Simulation summary

Compound; Symmetry; Method; Magnetic anisotropy energy [meV per magnetic atom]; Magnetic anisotropy field [T]
MnIr6Al5; Cmmm; r2SCAN with spin–orbit coupling; 0.36; 2.7